According to DFT-LDA, the monoclinic MnPd4Zn(010) surface (P2_1/m, monoclinic) (t_film = 8.3 Å) (remark: not the ground state) has an electron work function of 4.75 eV.
According to DFT-LDA, the orthorhombic TiNbO4(010) surface (Cmmm, orthorhombic) (t_film = 10.0 Å) has a γ_surf of 0.83 J/m2.